DFT results

| Formula | Space group | System | experiment | Functional | Work function [eV] |
|---|---|---|---|---|---|
| Ni2AgSn | Ama2 | (010) surface, 9.6 Å film | - | GGA-PBEsol | 4.56 |
| SmScSi | I4/mmm | (001) surface, 7.8 Å film | - | r²SCAN | 2.09 |
| Ta3Nb2C5 | Immm | (010) surface, 8.9 Å film | - | r²SCAN | 3.45 |
| (1 0 0) Ga₅Mg surface | No. 12 | film 9.1 angstroms in thickness | - | HSE | 4.04 |
| (1 0 0) Au₄Ti surface | No. 87 | film 12.9 angstroms in thickness | - | HSE | 5.02 |
| (0 0 1) CoHfGe surface | No. 62 | film 14.2 angstroms in thickness | - | LDA | 4.01 |
| Ni₃Nb | - | (001)-oriented film, thickness ≈ 14 Å, Ta substituted for the outermost Nb | - | SOGGA | 4.40 |
| (1 0 0) NiHfGe surface | No. 62 | film 12.9 angstroms in thickness | - | HSE | 4.57 |
| (0 0 1) A15 iron surface | - | film 5.0 angstroms in thickness | Fe (Im-3m): work function 4.4 eV ((001) face, approximate value) | r2SCAN+rVV10 | 3.93 |
| (1 0 0) CuPd₂Sc surface | No. 139 | film 10.1 angstroms in thickness | - | BEEF-vdW | 4.06 |
| TaNbSi | - | (110) film, about 9 Å thick ({112} on the underlying tetragonal axes), with W for the outermost Ta | - | HSE | 4.05 |
| (112̄0) BiAgSr surface | No. 166 | film 7.5 angstroms in thickness | - | HSE | 3.73 |